Simulation summary

formula  symmetry  case  theory  remark  result
tetragonal CaSn2O3  P4/nmm  -  rev-vdW-DF2  -  volume 16.9 Å³ per atom
CuAu-type InGaAs2  -  -  DFT (PBE)  -  volume 26.8 Å³ per atom
rhombohedral In3GaS6  R3  uniaxial strain ∥ [11-20]: -0.75%  DFT (PBE)  -  volume 21.8 Å³ per atom
Ni3Pd  P-6m2  -  DFT (r2SCAN)  doubtful: it includes the strain energy of another functional's geometry  energy of formation 0.12 eV per atom
hexagonal PdRuSi  P-62m  -  DFT (PBEsol)  -  net moment 0.08 μB per atom
V2Cu5O6  P1  -  DFT (r2SCAN)  -  calculated gap between filled and empty bands at the mesh's k-points, which can be wider than the band gap (0 if under 0.1 eV) 0.00 eV
HfNb2TiO8  Pm  +2.4% uniaxial strain along [100]  DFT (r2SCAN)  -  volume 11.7 Å³ per atom
Nb2W2CN3  Cmmm  -  DFT (r2SCAN)  -  density of states within about 0.2 eV of the Fermi level 0.502 states/eV per atom